DFT-PBE predicts that Mg2RbAgF6 (magnesium rubidium silver fluoride) (space group P4/mmm) (superlattice, 1/1 stacking) has a volume per atom of 13.3 Å³/atom. MACE-MPA-0 (machine-learned potential) predicts that FeNiB2 (iron nickel boride) (space group P21/c) (superlattice, 2/2 stacking) has a volume per atom of 7.9 Å³/atom. PET-OMat-S (machine-learned potential) predicts that In2GaAlAs4 (space group Pm) has a volume per atom of 26.6 Å³/atom. DFT-PBE predicts that B2NP (space group R3m) has a formation energy from the elements of -0.26 eV atom⁻¹. DFT-PBE gives platinum (Pt) a cell parameter a of 3.967 Å, a density of 20.75 g cm⁻³, an average nearest-neighbour interatomic distance of 2.805 Å and an average distance from Pt to its 12 nearest neighbors of 2.805 Å. When Pt (Fm-3m) is measured, a = 3.923 Å (fcc, 298 K, X-ray diffraction) and the density is 21.41 g/cm³ (fcc, 293 K). DFT-PBEsol gives ordered Rb0.5Li0.5Se (space group P63/mmc) a volume per atom of 27.8 Å³/atom. r²SCAN+D3(BJ) predicts that 1T-titanium diselenide has a cell parameter a of 3.535 Å, a c-axis length of 6.034 Å, a density of 5.234 g cm⁻³, an average nearest-neighbour interatomic distance of 2.546 Å and an average distance from Se to its 3 nearest neighbors of 2.546 Å. In the lab, it shows a = 3.548, c = 5.998 Å (CdI2 type) and a density of 5.26 g/cm³ (hexagonal). DFT-PBEsol gives a nanosheet of TaSTe (180°-twisted bilayer, S-on-S stacking) an average DOS within approximately ±0.2 eV of the Fermi level of 0.737 states/eV per atom. DFT-PBEsol predicts that a sheet of GeBi2SeTe3 (remark: doubtful) has an ionisation energy of 4.60 eV. DFT-PBEsol predicts that AlBNP (space group P3m1) has a mh* (harmonic average over directions) of 0.394 mₑ. EAM (force field) predicts that CoPdNi2 intermetallic (space group P2/m) has a volume per atom of 12.1 Å³/atom. HSE06@PBE gives AlGaSbAs (space group Cm) (superlattice, 4/4 stacking) a calculated electronic band gap of 1.23 eV.